transition-state theory on HSE06-D3(BJ)//r2SCAN+rVV10 gives the etch step (*GeH)(*Si)2Si(OH) + H2O(g) → (*Si)2Si(OH)2 + *GeH2 (H2O breaking the Si-Ge dimer bond) on hydrogen-passivated Si0.5Ge0.5(100)-2×1 surface with a single H bonded to every dimer atom (initial d(Si–O) = 1.66 Å, d(Si–Si) = 2.35 and 2.36 Å, d(Si–Ge) = 2.47 Å at the reacting Si, 2.47 Å bond cleaved, 1.22 nm² supercell) (remark: r2SCAN+rVV10 missed its lab check on barriers; one random arrangement of the alloy) a log10 reaction rate (s⁻¹ per free site, from gas, 1 Torr, 25 °C) of -11.5, a log10 reaction rate (s⁻¹ per free site, from gas, 1 Torr, 250 °C) of -5.7, a log10 reaction rate (s⁻¹ per free site, from gas, 1 Torr, 600 °C) of -2.5, a log10 k (k in s⁻¹, reaction from the adsorbed state, 25 °C) of -8.0, a log10 k (k in s⁻¹, reaction from the adsorbed state, 250 °C) of 0.4 and a log10 k (k in s⁻¹, reaction from the adsorbed state, 600 °C) of 4.8.
transition-state theory on RPBE//r2SCAN+rVV10 predicts that the reaction O-SiHMe2* + H2O → O-SiMe2(OH)* + H2 (co-reactant's ligand exchange; following O-H* + SiH2Me2 → O-SiHMe2* + H2; the grafted Si is bonded to one O of the surface) on a-SiO2 with 4.1 OH/nm² (1.45 nm² simulation cell) (remark: r2SCAN+rVV10 missed its lab check on barriers; one patch of a glass that a learned potential made) has a base-10 logarithm of the per-site rate (s⁻¹, per free site) of barrier crossing from the gas at 1 Torr and 100 °C of -19.5, a base-10 logarithm of the per-site rate (s⁻¹, per free site) of barrier crossing from the gas at 1 Torr and 200 °C of -15.3, a base-10 logarithm of the per-site rate (s⁻¹, per free site) of barrier crossing from the gas at 1 Torr and 300 °C of -12.5, a base-10 logarithm of the per-site rate (s⁻¹, per free site) of barrier crossing from the gas at 1 Torr and 400 °C of -10.6, a log10 of the surface reaction rate constant in s⁻¹, starting from the adsorbed state, at 100 °C of -12.0 and a log10 of the surface reaction rate constant in s⁻¹, starting from the adsorbed state, at 200 °C of -7.3.
transition-state theory on HSE06-D3(BJ)//r2SCAN+rVV10 predicts that the reaction SiH4(g) + Cl* → H* + SiH3Cl(g) (exchange with a surface group; the two bonds swap partners) at a surface Si atom that is rebonded to a step on Cl-covered Si(001)-2×1 with rebonded SB steps (4.73 nm² simulation cell) (remark: not checked against measurements) has a base-10 logarithm of the per-site rate (s⁻¹, per free site) of barrier crossing from the gas at 1 Torr and 400 °C of -7.2, a base-10 logarithm of the per-site rate (s⁻¹, per free site) of barrier crossing from the gas at 1 Torr and 600 °C of -4.7, a base-10 logarithm of the per-site rate (s⁻¹, per free site) of barrier crossing from the gas at 1 Torr and 800 °C of -3.2, a base-10 logarithm of the per-site rate (s⁻¹, per free site) of barrier crossing from the gas at 1 Torr and 1000 °C of -2.1, a log10 of the surface reaction rate constant in s⁻¹, starting from the adsorbed state, at 400 °C of 0.0 and a log10 of the surface reaction rate constant in s⁻¹, starting from the adsorbed state, at 600 °C of 2.7.
transition-state theory on rev-vdW-DF2//r2SCAN+rVV10 gives the ligand transfer O* + CCl4 → O-CCl3* + Cl*, which hands Cl to a top Ga atom (originally bonded to 3 O) on bare (010) surface of β-Ga2O3 (in-plane supercell area: 1.37 nm2) (remark: not checked against measurements; its electronic state is in doubt; the path was followed in a higher electronic state; the surface is metastable, as it has a lower form) a log10 of the rate per empty site in s⁻¹ for gas-phase reactant at 1 Torr crossing the barrier at 150 °C of 4.6, a log10 of the rate per empty site in s⁻¹ for gas-phase reactant at 1 Torr crossing the barrier at 250 °C of 4.0, a log10 of the rate per empty site in s⁻¹ for gas-phase reactant at 1 Torr crossing the barrier at 350 °C of 3.7, a log10 of the surface reaction rate constant in s⁻¹ at 150 °C, from the adsorbed state of 8.2, a log10 of the surface reaction rate constant in s⁻¹ at 250 °C, from the adsorbed state of 9.1 and a log10 of the surface reaction rate constant in s⁻¹ at 350 °C, from the adsorbed state of 9.8.
transition-state theory on r2SCAN+rVV10 predicts that the reaction H2(g) → H* + H* (dissociative adsorption; H goes to the Al rest atom and H to the Al adatom) at an adatom and the nearest rest atom (bare Al and bare Al) on bare AlN(0001) with a (2×2) Al adatom reconstruction (computational cell spanning 1.00 nm^2) (remark: this method missed its lab check on barriers) has a log10 reaction rate (s⁻¹ per free site, from the gas, 1 Torr, 1100 °C) of 4.6, a log10 reaction rate (s⁻¹ per free site, from the gas, 1 Torr, 1350 °C) of 4.6 and a log10 reaction rate (s⁻¹ per free site, from the gas, 1 Torr, 1600 °C) of 4.5.
transition-state theory on HSE06-D3(BJ)//r2SCAN+rVV10 predicts that the etch step *HfCl2 + HCl(g) → *HfCl2-Cl + H (on 1 O) (HCl splitting its H-Cl bond) on chlorinated monoclinic HfO2(-111), with 2.3 terminal Cl and 6.9 bridging Cl per nm² (at a site where one Hf atom starts bonded to O at 1.98, O at 2.03, O at 2.06, O at 2.17, O at 2.31, Cl at 2.42, Cl at 2.73 Å, 1.31 nm² cell) (remark: not checked against measurements; includes the strain of a crowded layer) has a log10 of the rate per empty site in s⁻¹ for gas-phase reactant at 1 Torr crossing the barrier at 25 °C of -29.2, a log10 of the rate per empty site in s⁻¹ for gas-phase reactant at 1 Torr crossing the barrier at 250 °C of -15.8, a log10 of the rate per empty site in s⁻¹ for gas-phase reactant at 1 Torr crossing the barrier at 600 °C of -8.6, a log10 of the surface reaction rate constant in s⁻¹ at 25 °C, from the adsorbed state of -24.8, a log10 of the surface reaction rate constant in s⁻¹ at 250 °C, from the adsorbed state of -9.4 and a log10 of the surface reaction rate constant in s⁻¹ at 600 °C, from the adsorbed state of -1.2.
transition-state theory on HSE06-D3(BJ)//r2SCAN+rVV10 predicts that the etch step (*N)2Si(OH)2 + H2O(g) → (*N)Si(OH)3 + *NH (H2O breaking the Si-N back bond; once the site has reacted with 1 H2O; the site also has a dative bond to *NH2) on β-Si3N4(0001) with 6.0 NH2 and 6.0 NH per nm² (1.50 nm² cell) (remark: r2SCAN+rVV10 missed its lab check on barriers; a higher saddle may lie on the way; a lower path may exist) has a log10 of the rate per empty site in s⁻¹ for gas-phase reactant at 1 Torr crossing the barrier at 25 °C of -10.6, a log10 of the rate per empty site in s⁻¹ for gas-phase reactant at 1 Torr crossing the barrier at 250 °C of -5.4, a log10 of the rate per empty site in s⁻¹ for gas-phase reactant at 1 Torr crossing the barrier at 600 °C of -2.5, a log10 of the surface reaction rate constant in s⁻¹ at 25 °C, from the adsorbed state of -8.8, a log10 of the surface reaction rate constant in s⁻¹ at 250 °C, from the adsorbed state of 0.0 and a log10 of the surface reaction rate constant in s⁻¹ at 600 °C, from the adsorbed state of 4.7.
transition-state theory on rev-vdW-DF2//r2SCAN+rVV10 gives the reaction NH3(g) + CH3* → NH2* + CH4(g) (exchange with a surface group; the molecule's H atom bonds to the surface group's C atom, and the rest of the molecule stays on the surface) at a surface Ga atom on otherwise H-covered GaN(0001), with one Al atom in the nearest like top site that isn't bonded to the site (H on three top atoms in four, a neighbouring Ga bears H, 1.05 nm² cell) (remark: not checked against measurements) a base-10 logarithm of the per-site rate (s⁻¹, per free site) of barrier crossing from the gas at 1 Torr and 700 °C of 3.5, a base-10 logarithm of the per-site rate (s⁻¹, per free site) of barrier crossing from the gas at 1 Torr and 900 °C of 3.3, a base-10 logarithm of the per-site rate (s⁻¹, per free site) of barrier crossing from the gas at 1 Torr and 1100 °C of 3.1, a log10 of the surface reaction rate constant in s⁻¹, starting from the adsorbed state, at 700 °C of 6.0, a log10 of the surface reaction rate constant in s⁻¹, starting from the adsorbed state, at 900 °C of 7.2 and a log10 of the surface reaction rate constant in s⁻¹, starting from the adsorbed state, at 1100 °C of 8.1.
transition-state theory on r2SCAN+rVV10 gives the ligand transfer F* + SiCl2(CH3)2 → Cl* + SiFCl(CH3)2, which hands Cl to a top Zn atom (originally bonded to 5 F) on ZnF2(110) (in-plane supercell area: 1.65 nm2) (remark: this method missed its lab check on barriers) a log10 of the rate per empty site in s⁻¹ for gas-phase reactant at 1 Torr crossing the barrier at 250 °C of 2.0, a log10 of the rate per empty site in s⁻¹ for gas-phase reactant at 1 Torr crossing the barrier at 350 °C of 1.7, a log10 of the surface reaction rate constant in s⁻¹ at 150 °C, from the adsorbed state of 1.3, a log10 of the surface reaction rate constant in s⁻¹ at 250 °C, from the adsorbed state of 3.3 and a log10 of the surface reaction rate constant in s⁻¹ at 350 °C, from the adsorbed state of 4.7.
transition-state theory on HSE06-D3(BJ)//r2SCAN+rVV10 with a ωB97M-V cluster correction predicts that the etch step (*C)3Si(OH) + HF(g) → (*C)2SiF(OH) + *CH (HF breaking the Si-C back bond) on 4H-SiC(0001), with one OH on each top Si atom (0.98 nm² cell) (remark: r2SCAN+rVV10 missed its lab check on barriers; on the hexagonally stacked one of this polytype's two terraces) has a log10 reaction rate (s⁻¹ per free site, from gas, 1 Torr, 25 °C) of -50.0, a log10 reaction rate (s⁻¹ per free site, from gas, 1 Torr, 250 °C) of -27.6, a log10 reaction rate (s⁻¹ per free site, from gas, 1 Torr, 600 °C) of -15.6, a log10 k (k in s⁻¹, reaction from the adsorbed state, 25 °C) of -46.3, a log10 k (k in s⁻¹, reaction from the adsorbed state, 250 °C) of -21.1 and a log10 k (k in s⁻¹, reaction from the adsorbed state, 600 °C) of -7.6.